Calculated properties

r2SCAN predicts that Al3Ir (space group P6_3/mmc, no. 194) (at 600 K) has a third-order anharmonic force in classically sampled thermal configurations as a percent of the harmonic force of 23, a percentage share of four-phonon interactions in the scattering of heat-conducting phonons of 10 and a percentage contribution of tunneling to thermal conductivity of 15.
r2SCAN predicts that Tb2SrO4 (space group Pnma, no. 62) (at 600 K) has a lattice thermal conductivity κ_L in the a direction of 1.6 W m-1 K-1, a lattice thermal conductivity along the b axis of 3.3 W m-1 K-1 and a lattice part of the thermal conductivity along c of 1.5 W m-1 K-1.